crystal  space group  functional  result
Sc<sub>3</sub>RuPt<sub>2</sub>Ge<sub>3</sub>  Amm2  r²SCAN  incompressibility 157 GPa
NH<sub>4</sub>SbO<sub>2</sub>  P2<sub>1</sub>/c  HSE  calculated electronic band gap 3.89 eV
Ta<sub>5</sub>Ge<sub>3</sub>  I4/mcm  r²SCAN  optical absorption per unit volume of a small spherical particle in water between 400 and 700 nm 14 μm²/μm³; optical absorption per unit volume of a small spherical particle in water between 700 and 1350 nm 5.4 μm²/μm³
CuInVO<sub>5</sub>  P2<sub>1</sub>/c  r2SCAN shifted to the HSE06 gap  long-wavelength refractive index 2.04; high-frequency dielectric constant 4.16; n(589 nm) 2.09; Δn(λ → ∞) 0.040; birefringence (λ = 589 nm) 0.041; Abbe no. 26
Ca<sub>2</sub>BiO<sub>2</sub>(AsO<sub>4</sub>)  Cmc2<sub>1</sub>  r²SCAN  conduction-band density-of-states effective mass 2.0 mₑ; effective density of states in the conduction band at 300 K 7.2e+19 per cm³; energy separation between the two lowest conduction bands 0.65 eV; hole mass 8.6 mₑ; hole DOS mass m<sub>dh</sub> 8.5 mₑ; effective density of states in the valence band at 300 K 6.2e+20 per cm³
Hf<sub>6</sub>C<sub>2</sub>ON<sub>3</sub>  C2/m  r²SCAN  worst-axis resistivity scaling figure of merit ρ<sub>0</sub> × λ 21.6 ×10⁻¹⁶ Ω m²
Ac<sub>5</sub>Bi<sub>2</sub>O<sub>10</sub>Cl  C2/m  r2SCAN+SOC  spin splitting of the valence band 0.00 meV; valence-band linear Rashba/Dresselhaus spin-splitting coefficient 0.00 eV Å; spin splitting of the conduction band 0.00 meV; linear spin-splitting coefficient of the conduction band 0.00 eV Å
Cs4HTeI  I4mm  r2SCAN+rVV10  nearest-neighbour Cs–H distance 2.91 Å; nearest-neighbour Cs–Te distance 3.73 Å; nearest-neighbour Cs–I distance 3.87 Å
Ca<sub>2</sub>Pt<sub>4</sub>AgGa<sub>3</sub>  P-4m2  r²SCAN  unscreened free-carrier plasma energy ħω_p 4.33 eV; lowest bare plasma energy over all polarisations 4.13 eV; lowest-energy plasmon 11.35 eV; quasi-static Q<sub>LSPR</sub> (−ε<sub>1</sub>/ε<sub>2</sub>) at 633 nm 0.43; absorptance averaged over the solar spectrum in the opaque limit 36 %; daylight transmittance of a 10 nm film 29 %
NaAg<sub>2</sub>InBr<sub>6</sub>  R3  HSE  calculated electronic band gap 2.49 eV
GaTe  R3m  r2SCAN+rVV10  single-crystal elastic constant C11 81.7 GPa; single-crystal elastic constant C12 20.7 GPa; single-crystal elastic constant C13 9.5 GPa; single-crystal elastic constant C33 27.9 GPa; single-crystal elastic constant C44 9.7 GPa; single-crystal elastic constant C14 2.7 GPa
CaCuSbSe3  P21/m  r²SCAN  ΔE(VB1–VB2) 0.24 eV
Cs<sub>3</sub>TlMn<sub>2</sub>Br<sub>8</sub>  P-3m1  r2SCAN+U+rVV10  in-plane electron effective mass m*<sub>ab</sub> 2.0 mₑ; electron effective mass along [001] 11 mₑ
Cs<sub>2</sub>PdSb<sub>2</sub>  Cmcm  r2SCAN+rVV10  ΔE(VB1–VB2) 0.00 eV
KYZnTe<sub>3</sub>  Cmcm  HSE  calculated electronic band gap 2.07 eV
YMg4Ag  Pmma  r²SCAN  single-crystal elastic constant C44 38.6 GPa; single-crystal elastic constant C55 28.8 GPa; single-crystal elastic constant C66 55.7 GPa
InGaWO<sub>6</sub>  P-31c  r2SCAN shifted to the HSE06 gap  ordinary index n<sub>o</sub> at 589 nm (E ⊥ c) 2.29; refractive index at 589 nm for light polarized along c 2.19
Fr<sub>4</sub>Pa<sub>3</sub>O<sub>10</sub>  I4/mmm  r²SCAN  plasma frequency ω<sub>p</sub> 1.31 eV; r.m.s. Fermi speed 1.82 ×10⁵ m/s; electrical resistivity times electron MFP 54.2 ×10⁻¹⁶ Ω m²; ω<sub>p</sub>,min 0.94 eV; highest plasma frequency ω<sub>p</sub> in any direction 1.46 eV; electrical resistivity times electron mean free path (ρ·λ) for transport along the best axis 44.2 ×10⁻¹⁶ Ω m²
Cu<sub>2</sub>Au<sub>4</sub>GaSb  R-3m  r²SCAN  heat of formation 0.03 eV/atom
BaMnUO<sub>6</sub>  P312  r2SCAN+U  effective density of states in the valence band at 300 K 6.9e+20 per cm³; valence-band separation E<sub>v1</sub> − E<sub>v2</sub> within the VBM spin channel 0.00 eV; E<sub>VBM</sub> − E<sub>VBM</sub>(opposite spin) 0.07 eV
SrCa2BiN  P4/mmm  r2SCAN+rVV10  conduction-band density-of-states effective mass 0.33 mₑ; effective density of states in the conduction band at 300 K 4.7e+18 per cm³; energy separation between the two lowest conduction bands 0.00 eV; hole mass 0.25 mₑ; hole DOS mass m<sub>dh</sub> 0.29 mₑ; effective density of states in the valence band at 300 K 3.9e+18 per cm³
Y<sub>5</sub>Al<sub>3</sub>C<sub>4</sub>  P4/mbm  r²SCAN  CIELAB lightness L* 70; CIELAB a* (+ red, − green) 0.00; colour coordinate b* 4; C* value in CIELAB color space 4
Sb4As3Se  Pm  r2SCAN+rVV10  antimony 5s occupation number per atom 1.8; Sb 5s-band center vs. E<sub>F</sub> (occupied states) -9.37 eV; antimony 5p occupation number per atom 2.9; Sb 5p-band center vs. E<sub>F</sub> (occupied states) -3.99 eV; arsenic 4s occupation number per atom 1.8; As 4s-band center vs. E<sub>F</sub> (occupied states) -11.31 eV
KTlF<sub>2</sub>  P2<sub>1</sub>/m  r²SCAN  volume 20.2 A^3/atom